Simulation summary

DFT-PBE gives Ta3W2Pt5 (P4/mmm) (-0.75% biaxial strain in the (001) plane) a density of electronic states g(E) within roughly 0.2 eV on either side of the Fermi level of 0.698 states/eV per atom, a strain-induced change in total energy of 2.529 meV/atom and an average in-plane stress (tensile positive) of -3.473 GPa.

SCAN gives monoclinic In$_2$Al$_3$NP$_4$ (No. 8) ((010)-plane biaxial strain: +2%) a calculated minimum direct band gap of 0.784 eV.

DFT (r2SCAN) gives tetragonal BaTiO3 (P4mm) (+2.4% biaxial strain in the (110) plane) a calculated minimum direct band gap of 2.590 eV. Experiment gives unstrained BaTiO3 (tetragonal, P4mm) a smallest direct gap of 3.05 eV (single crystal, 298 K, from k^2 extrapolation, optical absorption edge).

DFT-PBE gives orthorhombic Ru$_7$Ni$_3$ (No. 38) ((100)-plane biaxial strain: +1.6%) a mean atomic volume of 13.3 Å3/atom.

GFN1-xTB (tight binding) predicts that monoclinic ordered GaP$_{0.75}$As$_{0.25}$ (No. 8) (ε_[010] = -1.5%, uniaxial) has a strain-induced change in total energy of 1.604 meV/atom and a uniaxial stress σ (positive in tension) of -1.521 GPa.

DFT (LDA) predicts that rhombohedral MgPbSe$_2$ (No. 166) has a bulk modulus B$_0$ of 63 GPa.

DFT-PBEsol predicts that a sheet of ordered As$_2$Se$_{1.5}$S$_{1.5}$ (uniaxial ε = +2% along the shortest lattice translation) has a harmonic mean of the directional hole effective masses of 0.570 m_0, a strain-induced change in total energy of 0.451 meV/atom and a σ$_{2D}$ (uniaxial, tensile positive) of 0.172 N/m.

RPBE gives monoclinic ordered In$_{0.5}$Ga$_{0.5}$ (No. 12) a mean atomic volume of 25.0 Å3/atom.

DFT-PBE gives TiC (Fm-3m) (on the lattice of HfC) a calculated VBM–CBM gap of 0.00 eV.

DFT-PBE gives trigonal AgCu$_2$Sb (No. 156) a density of electronic states g(E) within roughly 0.4 eV on either side of the Fermi level of 0.372 states/eV per atom.

PET-OMat-S (machine-learned potential) gives In2GaAlO6 (P-6m2) (-2.25% biaxial strain in the (0001) plane, other dimensions held) a strain-induced change in total energy of 15.89 meV/atom and an average in-plane stress (tensile positive) of -10.26 GPa.

Stillinger-Weber (force field) predicts that a sheet of ordered MoSe$_{0.5}$S$_{1.5}$ (ε$_{biax}$ = +0.8% in plane) has a strain-induced change in total energy of 1.474 meV/atom and a mean in-plane stress (σ$_{xx}$ + σ$_{yy}$)/2 (negative in compression) of 0.996 N/m.

PET-OMAD-S (machine-learned potential) predicts that tetragonal BaCaTi$_2$O$_6$ (No. 123) (+1% strain along the [110] axis, no transverse cell relaxation) has a strain-induced change in total energy of 1.195 meV/atom and a uniaxial stress σ (positive in tension) of 3.163 GPa.

PBE+D3(BJ) predicts that trigonal TiWS$_3$Se (No. 156) has a calculated VBM–CBM gap of 0.00 eV.

LAK predicts that monoclinic Pb$_9$Si$_7$ (No. 8) (remark: doubtful: it includes the strain energy of another functional's geometry) has a formation energy per atom of 0.45 eV per atom.

DFT-PBEsol predicts that CoNiCuAl (F-43m) (remark: not the ground state) has a formation energy per atom of -0.16 eV per atom.